When V_N⁰ (next to 3 Ti and 3 Zr) in HfZrTiN3 (P3m1) (24-atom cell, from the pure elements) is calculated with PET-OMAD-S (machine-learned potential), the energy of formation is 2.97 eV.
When a neutral H interstitial in Si2CO6 (C2) (36-atom cell, from the pure elements) is calculated with PBE+D3(BJ) (remark: doubtful: it includes the strain energy of another functional's geometry), the energy of formation is 2.23 eV.
When a neutral Al-on-Nb antisite in NbCo2Al (P4/mmm) (32-atom cell, from the pure elements) is calculated with GGA-PBE, the energy of formation is -0.35 eV.
We ran LDA on a neutral Sn vacancy (next to 4 Ge) in Sn2SiGe7 (Cm) (30-atom cell, from the pure elements) (remark: doubtful: it includes the strain energy of another functional's geometry) and found that its energy of formation is 2.97 eV.
We ran GGA-PBEsol on V_C⁰ in BeTiCTe (R3m) (28-atom cell, from the pure elements) and found that its energy of formation is -2.08 eV.
We ran SevenNet-0 (machine-learned potential) on a neutral Nb-on-Ta antisite in TaNbO5 (Pmc21) (28-atom cell, from the pure elements) and found that its energy of formation is 1.03 eV.
When Si_i⁰ in PbSi4C5 (I-4) (30-atom cell, from the pure elements) is calculated with GGA-PBEsol, the energy of formation is 7.47 eV.
We ran r²SCAN on Sn_i⁰ in Sn3Ge (P-4m2) (under -1.6% of biaxial strain in the (001) plane, 32-atom cell, Ge-rich) (remark: doubtful: it includes the strain energy of another functional's geometry) and found that its energy of formation is 2.31 eV.